Computed values

With rVV10, we obtain for WHfS3Se (space group P3m1) an incompressibility of 43 GPa. Calculations on BeInAlSe4 (space group I-4) with RS-DDH yield a calculated lowest direct band-gap energy E_dir of 2.771 eV. Calculations on luzonite-type InGa3As4 with DFT (r2SCAN) yield a ΔEf of -0.4 eV atom⁻¹. With r²SCAN-L, we obtain for Ca4Au (space group Pm-3m) a volume per atom of 38 A^3/atom.